Computed values

crystal & symmetry & case & method & remark & result & lab value \\
\hline
hexagonal Ni5Co(11-20) surface & P-6m2, hexagonal & 7.3 Å thick film & DFT (PBEsol) & - & work function Φ 4.58 eV & - \\
hexagonal Au2Nb & P6/mmm, hexagonal & Pb_Au defect, substitution level 1/18 & r2SCAN meta-GGA & - & average DOS within approximately ±0.4 eV of the Fermi level 0.570 states/eV per atom & - \\
rhombohedral CuRh3(11-20) surface & R-3m, rhombohedral & 6.7 Å thick film & DFT-LDA & - & average DOS within approximately ±0.2 eV of the Fermi level 1.590 states/eV per atom & - \\
orthorhombic Pd2PtHf & Cmcm, orthorhombic & - & r2SCAN meta-GGA & - & average DOS within approximately ±0.4 eV of the Fermi level 0.261 states/eV per atom & - \\
rhombohedral TlGdSe2 & R-3m, rhombohedral & - & r2SCAN meta-GGA & doubtful: it includes the strain energy of another functional's geometry & formation energy from the elements -1.57 eV atom⁻¹ & - \\
Cd4ZnS3Se2 & Cm & (010) surface, 8.2 Å film & r2SCAN+SOC & doubtful: it includes the strain energy of another functional's geometry & surface energy γ 0.39 J/m^2 & - \\
Mg3PdAl3SnGe & P-6 & - & r2SCAN meta-GGA & - & average DOS within approximately ±0.4 eV of the Fermi level 0.210 states/eV per atom; alloy formation enthalpy from the P-62m parent compounds Mg3PdAl3Ge2 and Mg3PdAl3Sn2 9.339 meV atom⁻¹ & - \\
orthorhombic NiCu3Te2Se2 & Cmm2, orthorhombic & - & HSEsol & - & highest zone-center phonon frequency of the computed cell 248.9 cm⁻¹ & - \\
orthorhombic V5Ti(100) surface & Cmmm, orthorhombic & 4.3 Å thick film & HSE06 hybrid DFT & - & average DOS within approximately ±0.2 eV of the Fermi level 0.733 states/eV per atom & - \\
Cd3SSe2 & P63mc & (10-10) surface, 7.3 Å film & HSE06 hybrid DFT & - & computed bandgap 2.22 eV & - \\
tetragonal Al2PAs & P-4m2, tetragonal & Si_As defect, substitution level 1/8 & r2SCAN meta-GGA & - & length of lattice vector a 3.923 Å; cell length c 11.27 Å; mean dopant-site bond length (CN = 4) 2.448 Å; ΔV_atom/V_atom 0.186 % & - \\
chalcopyrite AlCuSe2 & - & Sb_Se defect, substitution level 1/16 & HSE06 hybrid DFT & - & computed maximum bandgap in the neighbourhood of the Fermi energy 1.561 eV; computed occupied-unoccupied gap 0.000 eV & undoped AlCuSe2 (I-42d): band gap 2.7 eV \\